Crystal	System	Method	Remark	Charge state stable throughout the band gap of GaAs [e]
single O vacancy near where Al2O3 meets the As-terminated (001) face of GaAs	1.8 Å into amorphous Al2O3 from interface 1, the upper As-terminated GaAs(001) face against Al2O3, site bonded to 3 Al	HISS	one site in one model; shallow levels aren't counted	0.00